Within r²SCAN, tetragonal LaNiPdSnSb [P4/nmm, no. 129] is found to have a real permittivity ε′ at 633 nm of -1.9 and an Im(ε) at 633 nm of 13.
orthorhombic Tl<sub>2</sub>Cu<sub>3</sub>FeTe<sub>4</sub> [C222, no. 21] was studied in HSE06, where its calculated smallest valence-to-conduction band separation at the same k-point equals 0.81 eV.
orthorhombic Nb<sub>5</sub>Pt<sub>3</sub> [Cmmm, no. 65] was studied in r²SCAN, where its imaginary part of the interband dielectric function at 3 eV equals 18 and its imaginary part of the interband dielectric function at 5 eV equals 12.
hexagonal Nb<sub>2</sub>ZnC [P6<sub>3</sub>/mmc, no. 194] was studied in r²SCAN, where its atomic volume equals 15 Å^3/atom.
Within r²SCAN + SOC, monoclinic Li<sub>4</sub>CoSiO<sub>6</sub> [C2, no. 5] is found to have a magneto-crystalline anisotropy energy density K<sub>MCA</sub> of 0.41 MJ/m³, a MAE of 0.24 meV per magnetic atom and a spin magnetisation of 0.13 T.
rhombohedral KCN [R3m, no. 160] was studied in r²SCAN, where its band-gap shift per unit pressure equals -111 meV/GPa, its calculated dE_g/d ln V equals 2.15 eV, its calculated volume deformation potential of the minimum direct band gap equals -0.12 eV and its bulk modulus B equals 19.4 GPa. When KCN (NaCl type, Fm-3m) is measured, the bulk modulus is 14.3 GPa.
triclinic KFeHBP<sub>2</sub>O<sub>9</sub> [P-1, no. 2] was studied in r²SCAN+U, where its elastic stiffness constant C<sub>24</sub> equals -5.5 GPa, its elastic stiffness constant C<sub>25</sub> equals 6.8 GPa, its elastic stiffness constant C<sub>26</sub> equals -4.3 GPa, its elastic stiffness constant C<sub>34</sub> equals -20.4 GPa, its elastic stiffness constant C<sub>35</sub> equals 6.6 GPa and its elastic stiffness constant C<sub>36</sub> equals -6.7 GPa.
triclinic Sr<sub>2</sub>MgZn<sub>2</sub>Sn<sub>2</sub>(PO<sub>4</sub>)<sub>4</sub> [P1, no. 1] was studied in r²SCAN, where its 3d-projected electron count per Zn site in the occupied bands equals 10, its band center ε_3d − E<sub>VBM</sub> of occupied Zn states equals -6.15 eV, its 5s-projected electron count per Sn site in the occupied bands equals 1.6, its band center ε_5s − E<sub>VBM</sub> of occupied Sn states equals -5.24 eV, its 5p-projected electron count per Sn site in the occupied bands equals 1.6 and its band center ε_5p − E<sub>VBM</sub> of occupied Sn states equals -3.10 eV.